DFT results

With HISS, we obtain for a sheet of OsO2Cl2 [I4/mmm] (3 ML) (remark: doubtful) a net magnetic moment μ of 0.22 Bohr magnetons per atom. Calculations on CaPt3Al2 [P6/mmm] with PET-OMat-S (machine-learned potential) yield an elastic constant C44 of 62.56 GPa and a Poisson's ratio (Hill) of 0.265. Calculations on the (100) surface plane of YPdBi2 [P4/nmm] (9.2 Å thick) with r2SCAN meta-GGA yield an E_surf of 0.74 J/m2. With r2SCAN+D3(BJ), we obtain for a sheet of TaSn3S2Se6 [P2/m] (1-layer) a DOS near EF (about ±0.2 eV) of 0.142 states/eV per atom. With r2SCAN+rVV10, we obtain for the point defect La_Y (site 2 of 2) in CaY2ZrO6 [R3] (1 out of 8) a substitution energy of 0.48 eV. Calculations on the neutral point defect V_In (site 2 of 2) in MoPt12In3 [P4/mmm] (32-atom cell, μi = μi(pure element)) with r2SCAN meta-GGA yield an E_f of 2.68 eV. With PBEsol+U, we obtain for Rb2NiSb2 [Cmcm] a CBM effective mass of 0.27 mₑ. Calculations on the (010) surface plane of ordered Cd0.5Zn0.5Se0.5Te0.5 [Cc] (4.3 Å thick) with GGA-PBEsol yield an E_surf of 0.27 J/m2. Calculations on Hf5In2 [C2/m] with MACE-MPA-0 (machine-learned potential) yield a modulus of rigidity (Hill average) of 37.84 GPa, a VRH-averaged elastic modulus E of 100.1 GPa, a Poisson's ratio (Hill) of 0.323, a polycrystalline longitudinal sound velocity of 3.469 km s⁻¹, a S-wave velocity of the polycrystalline material of 1.775 km s⁻¹ and an elastic Debye temperature θD of 210.8 K. With HSE06 hybrid DFT, we obtain for the (100) surface plane of Be3ZnO4 [I-42m] (4.0 Å thick) (remark: doubtful: the cells may differ in a second way, such as a distortion that only some of them made, so their differences needn't come from the stated change) an E_vac − E_VBM of 7.32 eV. With GGA-PBEsol, we obtain for the neutral point defect Ru_P (next to 8 Ru and 1 Ti) in TiRu3P2 [Pmc21] (24-atom cell, μi = μi(pure element)) an E_f of 3.67 eV. Calculations on the neutral point defect Sb_As (site 2 of 2) in ordered InP0.125As0.75Sb0.125 [Fmm2] (32-atom cell, μi = μi(pure element)) with HSE06 hybrid DFT (remark: doubtful: it includes the strain energy of another functional's geometry) yield an E_f of 0.44 eV. With r2SCAN meta-GGA, we obtain for a neutral Cu interstitial in Ga4AsSb3 [P-4m2] (32-atom cell, from the pure elements) an E_f of 1.75 eV. With r2SCAN meta-GGA, we obtain for Ca4Ru2CoIrSn8 [Cm] a V/N of 22.0 Å³ per atom. Calculations on the (100) surface plane of Pd8SbSe2 [C2/m] (20.9 Å thick) with r2SCAN+SOC (remark: doubtful: it includes the strain energy of another functional's geometry) yield an E_surf of 0.59 J/m2. With BEEF-vdW, we obtain for the (010) surface plane of CoFe2Se4 [C2/m] (3.5 Å thick) (remark: doubtful) a WF of 5.11 eV. With DFT-LDA, we obtain for the (100) surface of AgCd2GaO4 [I-42m] (5.1 Å film) (remark: doubtful: it includes the strain energy of another functional's geometry) an E_surf of 1.32 J/m2. With GGA-PBEsol, we obtain for MgGa2Se2Te2 [P1] a static k value of 11.1. With r2SCAN+SOC, we obtain for Sc5As4Se [Immm] (remark: doubtful: it includes the strain energy of another functional's geometry) a ΔEf of -1.71 eV/atom. With HISS, we obtain for the (001) surface of La2Rh2Zn [C2/c] (7.7 Å film) (remark: doubtful: it includes the strain energy of another functional's geometry) an E_surf of 1.24 J/m2. Calculations on the neutral point defect Sc_Rh in Sc5Rh2Au [Fmmm] (32-site supercell) with r2SCAN meta-GGA yield a mean outward relaxation of the nearest neighbours around the defect of 0.149 angstrom and a displacement d_max of the most displaced host atom of 0.279 angstrom. With GGA-PBEsol, we obtain for Ca2PtAu [P21/m] a ΔEf of -0.81 eV/atom. With SCAN+rVV10, we obtain for the (11-20) surface plane of La2GaTe [R-3m] (10.8 Å thick) a DOS near EF (about ±0.2 eV) of 0.648 states/eV per atom. With optPBE-vdW, we obtain for Ti6Ga2C [Fm-3m] (remark: doubtful: the average over energy may be far from the value at the Fermi level itself, and can even change the other way) a DOS spin polarization near EF of -2.87 %.